Relaxed structures from a DFT study of O on C's site at the C core of the Lomer edge dislocation in SiC (F-43m)

They can include metastable forms and reference structures, such as a clean host or a free molecule. Learned potentials proposed many of the starting structures, and made any amorphous part.

The defect in the dipole's cell (C279OSi280, charge +2), relaxed in r2SCAN:
560
Lattice="15.3561 -15.482 -1.5404 15.3562 15.482 1.5401 0 0 12.3218" pbc="T T T"
Si 15.327 -13.82 0.002
C 13.916 -12.659 0
C 16.971 -12.727 0
Si 15.746 -9.402 0
Si 18.828 -9.448 0
Si 12.733 -9.326 -0.001
Si 9.716 -9.217 -0.005
C 20.434 -8.357 0
C 14.273 -8.272 -0.001
C 17.313 -8.31 0
C 8.187 -8.195 -0.001
C 11.261 -8.222 -0.002
Si 6.657 -5.157 0.001
Si 9.734 -5.159 0
Si 12.74 -5.073 0
Si 15.738 -4.988 0
Si 18.82 -4.966 0
Si 21.98 -4.906 0
Si 25.15 -4.902 0
C 8.197 -4.175 0
C 5.187 -4.055 0
C 11.206 -4.058 0
C 14.175 -3.907 0
C 17.231 -3.856 0
C 20.352 -3.81 0
C 26.765 -3.789 0
C 23.576 -3.716 0
Si 7.051 -1.036 0
Si 9.352 -1.038 0
Si 4.193 -0.675 0
Si 12.218 -0.676 0
Si 21.737 -0.688 0
Si 1.154 -0.582 0
Si 15.29 -0.574 0
Si 18.455 -0.472 0
Si 28.805 -0.523 0
Si 25.732 -0.375 0
C 15.072 -14.907 1.54
Si 14.075 -11.569 1.542
Si 17.126 -11.635 1.541
C 18.761 -10.564 1.541
C 15.662 -10.495 1.54
C 12.668 -10.389 1.536
Si 8.192 -7.179 1.54
Si 11.27 -7.194 1.539
Si 14.287 -7.2 1.54
Si 17.324 -7.2 1.541
Si 20.437 -7.215 1.541
C 6.647 -6.174 1.541
C 9.739 -6.177 1.54
C 12.778 -6.126 1.539
C 15.791 -6.084 1.539
C 18.87 -6.082 1.541
C 21.997 -6.043 1.542
Si 8.199 -3.171 1.54
Si 5.263 -3.013 1.541
Si 11.136 -3.015 1.54
Si 14.054 -2.819 1.539
Si 17.117 -2.747 1.533
Si 20.257 -2.716 1.548
Si 26.873 -2.669 1.537
Si 23.603 -2.598 1.55
C 6.783 -2.045 1.54
C 9.616 -2.047 1.541
C 3.941 -1.755 1.54
C 12.461 -1.757 1.54
C 15.488 -1.665 1.539
C 18.61 -1.592 1.531
C 28.554 -1.61 1.54
C 25.346 -1.446 1.521
Si 6.242 1.436 1.541
Si 10.148 1.434 1.54
Si 3.057 1.598 1.541
Si 13.328 1.601 1.54
Si 16.402 1.682 1.546
Si 27.669 1.752 1.548
C 8.192 2.408 1.54
C 4.784 2.655 1.541
C 11.6 2.657 1.54
C 14.756 2.767 1.54
C 26.369 3.019 1.531
C 23.469 3.201 1.463
Si 6.625 5.939 1.54
Si 9.757 5.941 1.54
Si 12.903 6.044 1.541
Si 15.971 6.107 1.544
Si 18.977 6.19 1.548
Si 21.998 6.287 1.541
C 8.192 7.108 1.54
C 11.302 7.13 1.541
C 14.411 7.191 1.542
C 17.444 7.237 1.543
C 20.459 7.282 1.542
Si 19.005 10.416 1.541
Si 12.928 10.532 1.541
Si 16.01 10.499 1.541
C 14.528 11.627 1.54
C 17.576 11.58 1.541
C 21.842 -1.57 1.578
Si 19.352 1.88 1.596
Si 22.065 2.06 1.557
Si 24.826 2.08 1.564
C 17.759 2.892 1.557
C 20.624 3.15 1.591
C 24.336 1.041 3.039
Si 15.32 -13.822 3.082
C 13.915 -12.659 3.081
C 16.97 -12.727 3.081
Si 15.746 -9.402 3.081
Si 18.828 -9.448 3.081
Si 12.734 -9.329 3.079
Si 9.716 -9.23 3.071
C 20.434 -8.357 3.081
C 14.273 -8.273 3.079
C 17.313 -8.31 3.081
C 8.193 -8.199 3.079
C 11.259 -8.229 3.074
Si 6.658 -5.157 3.081
Si 9.733 -5.16 3.081
Si 12.738 -5.076 3.08
Si 15.736 -4.987 3.077
Si 18.818 -4.96 3.083
Si 21.975 -4.897 3.083
Si 25.142 -4.894 3.085
C 8.197 -4.175 3.081
C 5.188 -4.055 3.081
C 11.205 -4.059 3.08
C 14.171 -3.908 3.079
C 17.227 -3.852 3.075
C 20.346 -3.805 3.088
C 26.756 -3.782 3.078
C 23.57 -3.709 3.089
Si 7.047 -1.036 3.081
Si 9.346 -1.038 3.081
Si 4.187 -0.675 3.081
Si 12.205 -0.676 3.081
Si 1.137 -0.581 3.081
Si 15.254 -0.578 3.081
Si 18.357 -0.502 3.08
Si 28.75 -0.517 3.083
Si 21.544 -0.379 3.087
Si 25.559 -0.368 3.087
C 5.904 0.379 3.081
C 10.487 0.378 3.081
C 2.804 0.516 3.081
C 13.584 0.518 3.08
C 16.669 0.586 3.078
C 19.753 0.7 3.068
C 27.329 0.667 3.081
C 22.709 1.049 3.053
Si 8.192 3.574 3.081
Si 4.911 3.759 3.081
Si 11.47 3.762 3.081
Si 14.6 3.861 3.083
Si 17.628 3.963 3.1
Si 26.473 4.087 3.08
Si 20.573 4.157 3.114
Si 23.513 4.239 3.053
C 6.599 4.781 3.081
C 9.782 4.783 3.081
C 12.969 4.927 3.081
C 16.048 5.019 3.088
C 19.026 5.149 3.1
C 25.046 5.226 3.057
C 22.018 5.267 3.075
Si 8.197 8.264 3.082
Si 11.306 8.274 3.082
Si 14.409 8.299 3.083
Si 17.443 8.302 3.084
Si 20.463 8.304 3.083
C 9.755 9.441 3.083
C 12.868 9.414 3.082
C 15.945 9.411 3.082
C 18.958 9.37 3.082
Si 14.659 12.722 3.083
Si 17.706 12.663 3.081
C 16.281 13.815 3.08
C 15.07 -14.907 4.621
Si 14.075 -11.569 4.621
Si 17.125 -11.635 4.621
C 18.761 -10.564 4.621
C 15.663 -10.495 4.621
C 12.672 -10.386 4.621
Si 8.195 -7.183 4.621
Si 11.266 -7.202 4.62
Si 14.286 -7.201 4.62
Si 17.323 -7.199 4.621
Si 20.436 -7.211 4.621
Si 23.55 -7.215 4.622
C 6.651 -6.175 4.621
C 9.74 -6.179 4.621
C 12.774 -6.13 4.62
C 15.789 -6.083 4.619
C 18.867 -6.08 4.622
C 21.994 -6.039 4.623
Si 8.195 -3.171 4.621
Si 5.259 -3.012 4.621
Si 11.131 -3.015 4.621
Si 14.043 -2.822 4.621
Si 17.096 -2.755 4.62
Si 20.248 -2.674 4.624
Si 26.845 -2.666 4.622
Si 23.554 -2.544 4.623
C 6.78 -2.046 4.621
C 9.612 -2.047 4.621
C 3.937 -1.755 4.621
C 12.452 -1.758 4.621
C 15.469 -1.668 4.62
C 18.562 -1.605 4.617
C 28.534 -1.609 4.621
C 21.762 -1.486 4.619
C 25.321 -1.479 4.618
Si 6.24 1.435 4.621
Si 10.146 1.435 4.621
Si 3.054 1.597 4.621
Si 13.329 1.601 4.621
Si 16.412 1.672 4.622
Si 19.425 1.777 4.627
Si 27.655 1.754 4.624
Si 22.233 2.079 4.619
Si 24.826 2.076 4.616
C 8.192 2.408 4.621
C 4.783 2.655 4.621
C 11.6 2.657 4.621
C 14.763 2.764 4.621
C 17.807 2.846 4.621
C 26.379 3.033 4.617
C 20.692 3.061 4.624
C 23.532 3.299 4.609
Si 6.625 5.94 4.622
Si 9.758 5.942 4.622
Si 12.905 6.044 4.622
Si 15.975 6.106 4.627
Si 18.982 6.193 4.632
Si 22.011 6.278 4.621
C 8.192 7.108 4.622
C 11.302 7.13 4.622
C 14.413 7.191 4.624
C 17.446 7.239 4.628
C 20.468 7.278 4.621
Si 19.006 10.417 4.622
Si 12.923 10.538 4.62
Si 16.007 10.502 4.622
C 14.524 11.628 4.622
C 17.575 11.581 4.622
Si 15.32 -13.822 6.16
C 13.915 -12.659 6.161
C 16.97 -12.727 6.161
Si 15.746 -9.402 6.161
Si 18.828 -9.447 6.161
Si 12.734 -9.328 6.162
Si 9.716 -9.23 6.17
C 20.434 -8.356 6.161
C 14.273 -8.272 6.162
C 17.312 -8.309 6.161
C 8.193 -8.199 6.163
C 11.259 -8.229 6.167
Si 6.657 -5.157 6.161
Si 9.732 -5.161 6.161
Si 12.735 -5.077 6.16
Si 15.732 -4.99 6.161
Si 18.817 -4.954 6.161
Si 21.967 -4.885 6.161
Si 25.13 -4.883 6.161
C 8.195 -4.175 6.161
C 5.186 -4.055 6.161
C 11.202 -4.059 6.161
C 14.167 -3.909 6.16
C 17.218 -3.858 6.161
C 20.338 -3.795 6.161
C 26.751 -3.785 6.161
C 23.547 -3.692 6.161
Si 7.045 -1.037 6.161
Si 9.344 -1.038 6.161
Si 4.185 -0.675 6.161
Si 12.202 -0.676 6.161
Si 1.134 -0.581 6.161
Si 15.249 -0.579 6.161
Si 18.348 -0.509 6.161
Si 28.743 -0.516 6.161
Si 21.534 -0.369 6.161
Si 25.545 -0.368 6.161
C 5.902 0.378 6.161
C 10.485 0.378 6.161
C 2.803 0.515 6.161
C 13.581 0.518 6.161
C 16.665 0.582 6.161
C 19.755 0.681 6.161
C 27.326 0.668 6.161
C 22.715 1.058 6.161
C 24.35 1.055 6.161
Si 8.192 3.574 6.161
Si 4.91 3.759 6.161
Si 11.471 3.762 6.161
Si 14.607 3.858 6.161
Si 17.65 3.936 6.161
Si 20.6 4.114 6.161
Si 26.475 4.09 6.161
Si 23.534 4.272 6.161
C 6.599 4.781 6.161
C 9.783 4.782 6.161
C 12.973 4.926 6.161
C 16.062 5.006 6.161
C 19.049 5.123 6.161
C 25.064 5.248 6.161
C 22.016 5.266 6.161
Si 11.303 8.277 6.162
Si 14.406 8.303 6.161
Si 17.441 8.307 6.161
Si 20.468 8.303 6.161
C 9.751 9.444 6.164
C 12.864 9.418 6.161
C 15.942 9.415 6.162
C 18.961 9.369 6.161
Si 14.646 12.727 6.162
Si 17.7 12.665 6.161
C 16.273 13.815 6.161
C 15.072 -14.907 7.701
Si 14.075 -11.569 7.699
Si 17.126 -11.634 7.7
C 18.76 -10.563 7.701
C 15.662 -10.495 7.701
C 12.669 -10.388 7.705
Si 8.191 -7.179 7.702
Si 11.269 -7.194 7.703
Si 14.287 -7.199 7.702
Si 17.323 -7.199 7.701
Si 20.436 -7.211 7.701
Si 23.55 -7.215 7.7
C 6.647 -6.174 7.701
C 9.738 -6.177 7.702
C 12.777 -6.125 7.702
C 15.79 -6.083 7.703
C 18.868 -6.08 7.7
C 21.994 -6.039 7.699
Si 8.195 -3.171 7.701
Si 5.259 -3.013 7.701
Si 11.13 -3.015 7.701
Si 14.043 -2.822 7.701
Si 17.096 -2.755 7.702
Si 20.248 -2.674 7.698
Si 26.845 -2.666 7.7
Si 23.554 -2.544 7.699
C 6.779 -2.046 7.701
C 9.611 -2.047 7.701
C 3.937 -1.755 7.701
C 12.452 -1.757 7.701
C 15.469 -1.668 7.702
C 18.562 -1.604 7.705
C 28.534 -1.609 7.701
C 21.763 -1.486 7.703
C 25.321 -1.479 7.704
Si 6.24 1.435 7.701
Si 10.146 1.435 7.701
Si 3.054 1.597 7.701
Si 13.329 1.601 7.701
Si 16.412 1.672 7.7
Si 19.425 1.777 7.695
Si 27.655 1.754 7.698
Si 22.233 2.079 7.703
Si 24.826 2.076 7.706
C 8.192 2.408 7.701
C 4.782 2.655 7.701
C 11.6 2.657 7.701
C 14.763 2.764 7.702
C 17.807 2.846 7.701
C 26.379 3.033 7.705
C 20.692 3.061 7.698
C 23.532 3.299 7.713
Si 6.625 5.94 7.701
Si 9.757 5.942 7.701
Si 12.904 6.044 7.7
Si 15.974 6.107 7.696
Si 18.981 6.193 7.69
Si 22.011 6.278 7.701
C 8.191 7.109 7.701
C 11.302 7.13 7.701
C 14.412 7.192 7.699
C 17.446 7.239 7.695
C 20.468 7.278 7.701
Si 19.004 10.417 7.701
Si 12.917 10.539 7.701
Si 16.004 10.503 7.701
C 14.519 11.63 7.702
C 17.573 11.581 7.701
Si 15.327 -13.82 9.239
C 13.916 -12.659 9.241
C 16.971 -12.727 9.241
Si 15.746 -9.402 9.241
Si 18.828 -9.448 9.241
Si 12.733 -9.325 9.242
Si 9.716 -9.217 9.247
C 20.434 -8.357 9.241
C 14.273 -8.272 9.243
C 17.312 -8.31 9.241
C 8.187 -8.195 9.243
C 11.261 -8.222 9.244
Si 6.656 -5.157 9.241
Si 9.732 -5.159 9.242
Si 12.739 -5.073 9.242
Si 15.737 -4.986 9.245
Si 18.818 -4.96 9.239
Si 21.975 -4.897 9.239
Si 25.142 -4.894 9.236
C 8.195 -4.175 9.242
C 5.186 -4.055 9.242
C 11.205 -4.058 9.242
C 14.172 -3.906 9.243
C 17.228 -3.852 9.247
C 20.346 -3.805 9.234
C 26.756 -3.782 9.244
C 23.57 -3.709 9.233
Si 7.047 -1.037 9.242
Si 9.346 -1.038 9.241
Si 4.187 -0.675 9.241
Si 12.205 -0.676 9.241
Si 1.137 -0.582 9.241
Si 15.254 -0.578 9.241
Si 18.357 -0.502 9.242
Si 28.749 -0.517 9.239
Si 21.544 -0.379 9.235
Si 25.559 -0.368 9.235
C 5.904 0.378 9.242
C 10.487 0.378 9.242
C 2.804 0.516 9.242
C 13.584 0.517 9.242
C 16.669 0.586 9.244
C 27.328 0.667 9.241
Si 8.191 3.574 9.241
Si 4.91 3.759 9.241
Si 11.469 3.762 9.241
Si 14.6 3.861 9.239
Si 17.627 3.963 9.222
Si 26.473 4.087 9.242
Si 20.573 4.157 9.208
C 6.599 4.781 9.241
C 9.782 4.782 9.241
C 12.969 4.927 9.241
C 16.047 5.019 9.234
C 19.025 5.149 9.222
C 22.017 5.267 9.247
Si 11.303 8.276 9.24
Si 14.406 8.3 9.24
Si 17.442 8.302 9.238
Si 20.462 8.304 9.239
C 9.75 9.444 9.239
C 12.864 9.416 9.241
C 15.943 9.411 9.24
C 18.957 9.37 9.24
Si 14.646 12.727 9.241
Si 17.7 12.664 9.241
C 16.273 13.815 9.242
C 19.753 0.7 9.254
C 22.709 1.049 9.269
C 24.336 1.041 9.283
Si 23.513 4.239 9.269
C 25.046 5.226 9.265
C 21.842 -1.57 10.743
Si 19.352 1.88 10.726
C 20.624 3.15 10.731
C 15.095 -14.905 10.782
Si 14.073 -11.568 10.782
Si 17.125 -11.635 10.782
C 18.76 -10.564 10.781
C 15.66 -10.496 10.782
C 12.666 -10.388 10.782
Si 8.19 -7.177 10.782
Si 11.27 -7.191 10.782
Si 14.287 -7.199 10.782
Si 17.324 -7.2 10.781
Si 20.437 -7.215 10.781
C 6.645 -6.173 10.782
C 9.739 -6.176 10.782
C 12.778 -6.124 10.782
C 15.792 -6.084 10.783
C 18.87 -6.082 10.78
C 21.997 -6.043 10.78
Si 8.198 -3.171 10.782
Si 5.262 -3.013 10.782
Si 11.136 -3.014 10.782
Si 14.055 -2.818 10.783
Si 17.117 -2.746 10.789
Si 20.257 -2.716 10.774
Si 26.873 -2.67 10.785
Si 23.603 -2.598 10.772
C 6.783 -2.046 10.782
C 9.616 -2.047 10.781
C 3.941 -1.755 10.782
C 12.461 -1.757 10.782
C 15.488 -1.664 10.784
C 18.61 -1.592 10.791
C 28.554 -1.61 10.782
C 25.347 -1.446 10.8
Si 6.242 1.436 10.782
Si 10.148 1.434 10.782
Si 3.057 1.598 10.781
Si 13.328 1.601 10.782
Si 16.402 1.682 10.777
Si 27.669 1.752 10.773
Si 22.065 2.059 10.765
Si 24.826 2.08 10.758
C 8.192 2.408 10.782
C 4.784 2.655 10.782
C 11.6 2.657 10.782
C 14.756 2.767 10.782
C 17.759 2.891 10.765
C 26.369 3.019 10.791
Si 6.625 5.94 10.781
Si 9.757 5.942 10.781
Si 12.902 6.044 10.781
Si 15.971 6.107 10.778
Si 18.977 6.191 10.774
Si 21.998 6.287 10.781
C 8.191 7.108 10.781
C 11.301 7.131 10.78
C 14.41 7.191 10.78
C 17.443 7.237 10.779
C 20.459 7.282 10.78
Si 19.004 10.416 10.781
Si 12.923 10.537 10.782
Si 16.008 10.499 10.78
C 14.524 11.627 10.781
C 17.574 11.58 10.781
C 23.469 3.201 10.859
C 5.908 0.379 12.322
C 10.495 0.377 12.322
C 2.813 0.516 12.322
C 13.603 0.519 12.322
C 16.72 0.6 12.322
C 27.397 0.657 12.322
C 19.79 0.928 12.322
C 21.497 1.064 12.322
O 24.729 1.094 12.322
Si 8.191 3.574 12.322
Si 4.91 3.759 12.322
Si 11.468 3.762 12.322
Si 14.596 3.862 12.322
Si 17.62 3.965 12.322
Si 26.467 4.095 12.322
Si 20.565 4.151 12.322
Si 23.504 4.273 12.322
C 6.599 4.781 12.322
C 9.781 4.783 12.322
C 12.967 4.928 12.322
C 16.043 5.019 12.322
C 19.021 5.145 12.322
C 25.045 5.239 12.322
C 22.001 5.276 12.322
Si 8.196 8.264 12.321
Si 11.306 8.274 12.321
Si 14.408 8.298 12.322
Si 17.442 8.301 12.322
Si 20.461 8.304 12.322
C 9.754 9.441 12.32
C 12.868 9.413 12.322
C 15.944 9.41 12.322
C 18.957 9.37 12.322
Si 14.659 12.721 12.32
Si 17.705 12.663 12.321
C 16.281 13.815 12.322
